{"compound": "Nb3Te", "space_group": "Pm-3n", "method": "r2SCAN", "dip position in the reflection spectrum [nm]": 440, "reflectance at the dip [%]": 56}
{"compound": "Y5Sn3P", "space_group": "P63/mcm", "method": "r2SCAN", "dip position in the reflection spectrum [nm]": 400, "reflectance at the dip [%]": 38}
{"compound": "HfCuAl2", "space_group": "Cmcm", "method": "r2SCAN", "dip position in the reflection spectrum [nm]": 520, "reflectance at the dip [%]": 45}
{"compound": "W8Ru", "space_group": "I4/mmm", "method": "r2SCAN", "dip position in the reflection spectrum [nm]": 580, "reflectance at the dip [%]": 52}
{"compound": "Li3HoSb2", "space_group": "P-3m1", "method": "r2SCAN", "dip position in the reflection spectrum [nm]": 470, "reflectance at the dip [%]": 37}
{"compound": "Ti5Ir4Cu", "space_group": "P4/mmm", "method": "r2SCAN", "dip position in the reflection spectrum [nm]": 650, "reflectance at the dip [%]": 39}
{"compound": "YHf2Ir2", "space_group": "I4/mmm", "method": "r2SCAN", "dip position in the reflection spectrum [nm]": 460, "reflectance at the dip [%]": 38}
{"compound": "Ti2Co2Pt", "space_group": "P4/mbm", "method": "r2SCAN", "dip position in the reflection spectrum [nm]": 580, "reflectance at the dip [%]": 53}
{"compound": "Ag3TiS4", "space_group": "P-43m", "method": "r²SCAN+rVV10", "dip position in the reflection spectrum [nm]": 690, "reflectance at the dip [%]": 12}
{"compound": "Ca2MgAg3Sn4", "space_group": "P-4m2", "method": "r2SCAN", "dip position in the reflection spectrum [nm]": 520, "reflectance at the dip [%]": 46}
{"compound": "La2MgSi3", "space_group": "Fmmm", "method": "r2SCAN", "dip position in the reflection spectrum [nm]": 500, "reflectance at the dip [%]": 40}
{"compound": "tantalum trialuminide (TaAl3)", "space_group": "I4/mmm", "method": "r2SCAN", "dip position in the reflection spectrum [nm]": 510, "reflectance at the dip [%]": 47}